[GGA-PBEsol] PdLiIn2 (Fm-3m): ΔH_f = -0.49 eV/atom
[GGA-PBEsol] Ti7Au (P4/mmm): DOS near E_F (about ±0.2 eV) = 1.722 states/eV per atom, G_H = 24.60 GPa, Hill Young's modulus E_H = 69.29 GPa, second-order elastic constant C11 = 175.7 GPa, second-order elastic constant C12 = 100.6 GPa, second-order elastic constant C13 = 114.1 GPa
[HSE] SrMg2InSn (Fmm2): average volume per atom = 28.1 Å^3/atom
[HSE] Y4NO3 (Pm-3m): DOS near E_F (about ±0.2 eV) = 0.228 states/eV per atom, G_H = 107.0 GPa, Hill Young's modulus E_H = 264.8 GPa, second-order elastic constant C11 = 355.5 GPa, second-order elastic constant C12 = 74.09 GPa, second-order elastic constant C44 = 89.04 GPa